amorphous In2O3, In atom (bonded to 6 O; 3.40 Å from the defect) at interstitial H (charge -1; as H on metal; nearest metals In at 1.8 Å, In at 2.0 Å, In at 2.2 Å, In at 3.0 Å and In at 3.4 Å)
functional: DFT (r2SCAN)
remark: such values missed their lab check, which had only other elements; a learned potential made the glass; usually not the lowest form at this charge; includes a lasting rearrangement of the glass
quadrupole coupling C_Q of ¹¹⁵In: -155 MHz
field-gradient asymmetry η: 0.26

bare RuAl(110), reacted SiMe2Cl2 (split into C2H6Si (on Ru) and 2 × Cl (on Al and Ru)), coverage 1.00 per nm²
functional: r2SCAN on r2SCAN+rVV10 geometries
remark: other products may be lower
work function with the adsorbate: 4.53 eV

pristine TiN (100) facet, C atom (bonded to 3 H and O) of intact adsorbed MeOH, adsorbed at an areal density of 0.86/nm²
functional: RPBE ΔSCF on r2SCAN+rVV10 geometries
remark: not checked against measurements
core-level C 1s binding-energy shift (relative to C bonded to 3 H and O in gaseous MeOH, after adding the adsorbate-free surface's work function): -2.12 eV

amorphous In-Ga-Zn oxide (In:Ga:Zn = 5:1:6), O atom (bonded to 1 In and 3 Zn; 2.62 Å from the defect) at interstitial H (charge -1; as a hydroxyl; nearest metals Zn at 2.4 Å, Zn at 2.5 Å, In at 2.6 Å, In at 2.6 Å and In at 3.1 Å)
functional: LAK on r2SCAN geometries
remark: such values missed their lab check; a learned potential made the glass; it may ionize in a larger cell; metals trap two of the electrons, and in HSE06 such forms are almost never as stable as charge +1; includes a lasting rearrangement of the glass
quadrupole coupling C_Q of ¹⁷O: -1.45 MHz

a-InGaZnO$_4$ at a low density of 4.75 g/cm³, O atom (bonded to 2 Ga and 1 Zn; 3.54 Å from the defect) at interstitial H (charge -1; as a hydroxyl; nearest metals Zn at 2.5 Å, In at 2.8 Å, Ga at 2.9 Å, In at 2.9 Å and Ga at 3.5 Å)
functional: LAK on r2SCAN geometries
remark: such values missed their lab check; a learned potential made the glass; it may ionize in a larger cell; metals trap two of the electrons, and in HSE06 such forms are almost never as stable as charge +1; includes a lasting rearrangement of the glass
quadrupole coupling C_Q of ¹⁷O: 5.42 MHz

Y$_2$CdGe$_2$ in P4/mbm, No. 127, r2SCAN-optimized geometry
functional: HSE06 + Boltzmann transport with a constant relaxation time
remark: the same calculation in r2SCAN missed its lab check on Hall coefficients for a constant mean free path; a component's sign depends on the scattering that is assumed
ordinary weak-field Hall coefficient at 295 K (negative if electron-like) (field along a): 1.46 ×10⁻¹⁰ m³/C
ordinary weak-field Hall coefficient at 295 K (negative if electron-like) (field along c): 27.4 ×10⁻¹⁰ m³/C
ordinary weak-field Hall coefficient at 295 K (negative if electron-like) (averaged over directions): 10.1 ×10⁻¹⁰ m³/C

reaction Ru(cyclo[C(CHCH3)CHCHCHCH])(EtCp)* → Ru(EtCp)* + cyclo[C(CHCH3)CHCHCHCH]* on Ru/Si-terminated CsCl-type RuSi(110)
functional: rev-vdW-DF2
remark: this method missed its lab check
activation barrier from the adsorbed reactant: 0.19 eV

ionization equilibrium [Cd(HO$_2$)(H$_2$O)$_5$]⁺ ⇌ H⁺ + [Cd(H$_2$O$_2$)(OH)$_2$(H$_2$O)$_2$] + H$_2$O in aqueous media, ligand, in any protonation state: peroxide
functional: r2SCAN-D4/SMD//B3LYP-D4 with no outer waters and a literature proton hydration energy
remark: the same calculation in ωB97M-V/SMD missed its lab check; the method's mean absolute error on like measurements is 4.0 log units; a structure keeps a stray imaginary mode
pKa at 25 °C: 10.9

a-HfO$_2$ slab with 6.7 surface OH per nm², reaction O-H* + HfCp2Cl2 → O-Hf(C5H5)Cl2* + CpH (HfCp2Cl2 = dichlorobis(cyclopentadienyl)hafnium) at a full inhibitor layer of aniline (bound by aniline + OH* → C6H6N* + H2O; 4.2 per nm²), less one molecule per cell,, 1.19 nm² supercell, gas pressure 10 Pa
functional: transition-state theory on optB88-vdW//r2SCAN+rVV10
remark: not checked against measurements; from a constrained structure, not a true saddle; one patch of a glass that a learned potential made; other bonds change too; with estimated vibrations
log10 of the net rate per site in s⁻¹, ignoring competing reactions (150 °C): -18.3
log10 of the net rate per site in s⁻¹, ignoring competing reactions (250 °C): -15.2
log10 of the net rate per site in s⁻¹, ignoring competing reactions (350 °C): -13.1

gas-phase dissociative electron attachment e⁻ + GeH3(SMe) → GeH2(SMe) + H⁻
functional: CCSD(T)//ωB97X-D3(BJ)
remark: not checked against measurements
thermochemical threshold energy at 0 K: 2.74 eV

amorphous In-Ga-Zn-O (In:Ga:Zn = 1:3:6), Zn atom (neighbours O at 1.87, 1.91, 1.93 and 2.24 Å; nearest metal Zn at 2.94 Å; 4.67 Å from the defect) at an O vacancy (charge +1; the missing O was bonded to 2 Ga and 2 Zn; nearest metals Ga at 1.8 Å, Zn at 2.2 Å, Zn at 2.4 Å, Ga at 3.0 Å and Zn at 3.1 Å)
functional: LAK on r2SCAN geometries
remark: a learned potential made the glass; it may ionize in a larger cell; this form is never the stable one in HSE06
net s spin on the atom (in its PAW sphere): 0.007 electrons
net p spin on the atom (in its PAW sphere): 0.005 electrons
net d spin on the atom (in its PAW sphere): 0.000 electrons

MgBr$_2$ + MgBr$_2$ fragmentation channel of gas-phase (MgBr$_2$)2
functional: r2SCAN-D4//ωB97X-D3(BJ)
remark: not checked against measurements
bond dissociation energy at 0 K: 1.66 eV

amorphous In-Zn mixed oxide with a molar In-to-Zn ratio of 1:1, O atom (neighbours Zn at 1.97 Å (which has 4 O), Zn at 1.99 Å (5 O), In at 2.21 Å (6 O), In at 2.29 Å (6 O); 2.65 Å from the defect) at interstitial H (charge 0; as H on metal; nearest metals Zn at 1.8 Å, Zn at 1.8 Å, Zn at 2.9 Å, Zn at 3.1 Å and In at 3.6 Å)
functional: HSE06 on r2SCAN geometries
remark: a learned potential made the glass; this form is never the stable one in HSE06
isotropic ¹⁷O hyperfine coupling: -15.8 MHz
principal ¹⁷O hyperfine value (smallest in size): -3.8 MHz
principal ¹⁷O hyperfine value (middle in size): -3.9 MHz
principal ¹⁷O hyperfine value (largest in size): -39.7 MHz

Se adsorbed on free-standing monolayer 1T-ZrSe$_2$
functional: dielectric-dependent range-separated hybrid r2SCAN
most stable charge with Fermi level in mid gap: 0.00 e
highest stable charge: 2 e
lowest stable charge: -2 e

amorphous In-Zn oxide (In:Zn = 1:3), O atom (bonded to 1 In and 3 Zn; 3.80 Å from the defect) at interstitial H (charge -1; as H on metal; nearest metals Zn at 1.6 Å, Zn at 1.8 Å, In at 2.2 Å, Zn at 2.6 Å and Zn at 3.4 Å)
functional: DFT (r2SCAN)
remark: such values missed their lab check; a learned potential made the glass; usually not the lowest form at this charge; includes a lasting rearrangement of the glass
quadrupole coupling C_Q of ¹⁷O: 4.15 MHz
field-gradient asymmetry η: 0.16

suspended 6-cation-layer-thick TiO$_2$ membrane cut parallel to the (001) plane of anatase (I41/amd), 2×2 cell, with 1 × (O replaced by 2 Cl) on each face per 57 Å² cell
functional: r2SCAN on r2SCAN+rVV10 geometries
remark: not checked against measurements; these methods wrongly put other TiO2 phases below rutile
energy relative to the bulk rutile (P42/mnm) phase and free HCl and H2O at 0 K: 164.7 meV per cation
energy of the crystal that it was cut from relative to the bulk rutile (P42/mnm) phase: -42.5 meV per cation

amorphous In-Ga-Zn-O (In:Ga:Zn = 2:1:1), O atom (neighbours Ga at 1.88 Å (which has 4 O), In at 2.12 Å (5 O), In at 2.27 Å (6 O), In at 2.51 Å (5 O); 2.84 Å from the defect) at an O vacancy holding one H (charge +1; as H on metal; the missing O was bonded to 3 In and 1 Ga; nearest metals In at 2.0 Å, Ga at 2.0 Å, In at 2.7 Å, In at 3.3 Å and Ga at 3.6 Å)
functional: r2SCAN ΔSCF
remark: not checked against measurements; a learned potential made the glass; without the cell's charged background, about 0.2 eV higher per unit of positive charge
core-level O 1s binding-energy shift (relative to its element's mean in the defect-free film): 0.54 eV

HfZrO$_4$ in Pc, No. 7, Hf-site Pt ($\mathrm{Pt_{Hf}}$), N↑ − N↓ equivalent to 1 μB at q = -5 and 0 μB at q = -6
functional: HSE06 + one-dimensional multiphonon theory
remark: it has rearranged away from the named sites; one charge is never the lowest (negative U); an unsure charge correction; the repulsion is overstated; such values missed their lab check badly, and real capture can be far faster
direct multiphonon capture cross-section at 300 K (electron capture at charge -5): 5e-23 cm²
direct multiphonon capture cross-section at 450 K (electron capture at charge -5): 6.3e-22 cm²
direct multiphonon capture coefficient at 300 K (electron capture at charge -5): 4.4e-16 cm³/s
activation energy of the capture cross-section near 300 K (electron capture at charge -5): 0.17 eV

gas-phase dissociative ionization e⁻ + TaMe3 → TaMe2 + CH3⁺ + 2 e⁻
functional: PBE0-D3(BJ)//ωB97X-D3(BJ)
remark: not checked against measurements; a ground state's spin is unsure
thermochemical threshold energy at 0 K: 13.10 eV

amorphous HfO2 on amorphous In2O3, Hf atom (bonded to 6 O at 2.00 to 2.24 Å; 5.7 Å into the amorphous HfO2 from the interface) in a stack
functional: PBEsol ΔSCF on HSE06 geometries
remark: atoms' shifts narrowly missed their lab check; one small model of the interface; the frozen core made Hf's shifts 21% too large in test molecules
core-level Hf 4f binding-energy shift (relative to the mean line inside the amorphous HfO2): 0.12 eV
initial-state part of the Hf 4f shift (relative to the mean line inside the amorphous HfO2): 0.14 eV
final-state (screening) part of the Hf 4f shift (relative to the mean line inside the amorphous HfO2): -0.02 eV

cleavage of hydrogen from surface-bound HCN, with CN and H both staying adsorbed, on NbSi$_2$(10$\bar{1}$2) terminated by silicon
functional: harmonic transition-state theory on r2SCAN+rVV10//rev-vdW-DF2
remark: the same calculation in rev-vdW-DF2 missed its lab check on barriers; the surface itself rearranges; the barrier may be far too high, as the path may not begin at the reactant's lowest pose
log10 of the forward rate constant in s⁻¹ (200 °C): 2.6
log10 of the forward rate constant in s⁻¹ (300 °C): 4.6
log10 of the forward rate constant in s⁻¹ (400 °C): 6.0
log10 of the backward rate constant in s⁻¹ (300 °C, per site at unit coverages): 6.7
log10 of the reaction probability per collision from the gas (300 °C): 0.0

a free-standing (001) film of 6 cation layers cut from β (C2/m) Ga2O3, indexed on a 12.2 × 3.0 × 5.8 Å cell, 2×1 cell, with 2 × (O replaced by 2 F) on each face per 37 Å² cell
functional: r2SCAN+rVV10
remark: not checked against measurements; the k-mesh can miss a band edge
electron affinity (from the bulk band edge, mean of both faces): 7.32 eV

Ca$_2$TiO$_4$ in the Ruddlesden-Popper structure, Pbca (No. 61), (001) film strained biaxially by 0%, axes of the Ruddlesden-Popper aristotype cell, a ≤ b
functional: DFT-PBEsol
remark: the same calculation in r2SCAN+rVV10 missed its lab check; r2SCAN+rVV10 missed a lab check of how strain shifts anatase's soft mode
soft-mode frequency along a: 115 cm-1
soft-mode frequency along b: 115 cm-1
soft-mode frequency along c: 262 cm-1
soft-mode share of the ionic permittivity along a: 0.34
soft-mode share of the ionic permittivity along b: 0.34
soft-mode share of the ionic permittivity along c: 0.14

Si$_{0.5}$Ge$_{0.5}$(100)-(2×1), with one H on each dimer atom, etch step (*Ge)2(*GeH)SiF + HF(g) + H2O(g) → (*Ge)2SiF2 + *GeH2 + H2O(g) (HF breaking the Si-Ge dimer bond, with H2O as the proton's relay), bonded neighbors of one Si in the initial state: F (1.61 Å), Ge (2.38 Å), Ge (2.39 Å), Ge (2.45 Å), lateral cell area 1.22 nm²
functional: HSE06-D3(BJ)//r2SCAN+rVV10
remark: not checked against measurements; one random arrangement of the alloy
co-adsorption energy of both molecules before reaction (negative if bound): -0.79 eV
reaction energy (from the separated reactants to the separated products): -1.28 eV
reaction energy (from the separated reactants to the adsorbed products, before desorption): -1.47 eV
desorption energy of the gaseous product: 0.19 eV

single gas-phase pair of neutral Be and Ru atoms, lowest electronic state found, head-on collision, vs. center-of-mass energy
functional: scalar-relativistic CCSD(T)
remark: not checked against measurements
distance of closest approach (at 1 eV): 1.479 Å
distance of closest approach (at 3 eV): 1.386 Å
distance of closest approach (at 10 eV): 1.208 Å
distance of closest approach (at 30 eV): 0.988 Å
distance of closest approach (at 100 eV): 0.752 Å
distance of closest approach (at 300 eV): 0.543 Å

TS1 of Si-N scission by H$_3$PO$_4$(aq) (silicon nitride modeled as the cluster Si(NH$_2$)$_2$F-NHSiH$_3$), 3 further explicit waters, etchant at 1 mol/L, associative path; at this point: Si-O forms
functional: B3LYP-D4/C-PCM
Si-N distance (bond to the leaving group): 1.688 Å
magnitude of the imaginary frequency: 51 cm-1
Si-O distance (forming bond): 2.819 Å
angle between the forming bond and the bond to the leaving group: 79 degrees

amorphous In-Ga-Zn-O (In:Ga:Zn = 3:1:1), O atom (neighbours In at 2.06 Å (which has 6 O), In at 2.15 Å (5 O), In at 2.19 Å (5 O)), defect-free quenched configuration #2, spectral broadening 1 eV, measured ZnO peak used as the energy calibration standard
functional: r2SCAN with a full core hole
remark: such values missed their lab check; a learned potential made the glass
onset of the O K-edge absorption (where the cross-section reaches 0.25 Mb): 530.81 eV
centroid of the O K-edge absorption (over 528 to 548 eV): 538.33 eV
peak energy of the O K-edge absorption (1st of 3 peaks): 532.2 eV
peak energy of the O K-edge absorption (2nd of 3 peaks): 538.5 eV
peak energy of the O K-edge absorption (3rd of 3 peaks): 542.0 eV

CH2CCHCCH adsorbed on Ni/Si-terminated NiSi(111)
functional: r2SCAN+rVV10//rev-vdW-DF2
remark: the same calculation in rev-vdW-DF2 missed its lab check on binding energies
harmonic free energy of adsorption at 10 Pa (200 °C): -3.27 eV
harmonic free energy of adsorption at 10 Pa (300 °C): -2.95 eV
harmonic free energy of adsorption at 10 Pa (400 °C): -2.63 eV

free-standing (101) slab of tetragonal (P42/nmc) ZrO$_2$ with 5 cation layers, indexed with a = 3.6 Å, b = 3.6 Å, c = 5.2 Å, coverage of 1 NH$_3$ per 45 Å² on each surface
functional: one-shot HSE06 on r2SCAN+rVV10 orbitals and geometries
remark: not checked against measurements
surface energy (mean of both faces, relative to the crystal and free NH3 at 0 K): 0.8 J/m2
energy relative to the bulk monoclinic (P21/c) phase and free NH3 at 0 K: 315.1 meV per cation
energy of the crystal that it was cut from relative to the bulk monoclinic (P21/c) phase: 96.6 meV per cation
energy change from the bare film (per NH3 taken up, negative if favorable): -1.106 eV

cleavage of hydrogen from surface-bound SiHN(CH$_3$)$_2$, with SiN(CH$_3$)$_2$ and H both staying adsorbed, on TaSi$_2$(10$\bar{1}$2) terminated by silicon
functional: rev-vdW-DF2
Si-H distance in the transition state (breaking bond): 1.97 Å
magnitude of the transition state's imaginary frequency (rigid slab): 253 cm-1
net Bader charge on the adsorbate in the transition state: -0.30 e
zero-point correction to the forward barrier: -0.09 eV

B19 MoIr in Pmma
functional: hybrid DFT (HSE06)
remark: not checked against measurements
product ρλ of resistivity and mean free path (constant mean free path, along a): 6.60 ×10⁻¹⁶ Ω m²
product ρλ of resistivity and mean free path (constant mean free path, along b): 6.14 ×10⁻¹⁶ Ω m²
product ρλ of resistivity and mean free path (constant mean free path, along c): 8.62 ×10⁻¹⁶ Ω m²
product ρλ of resistivity and mean free path (constant mean free path, averaged over directions): 6.97 ×10⁻¹⁶ Ω m²

Ir in Fm-3m, interstitial He, most stable site, He taken from He gas
functional: PBEsol on rescaled r2SCAN geometries
remark: not checked against measurements
solution energy (without zero-point energy): 6.53 eV
solution energy (with zero-point energy from r2SCAN): 6.64 eV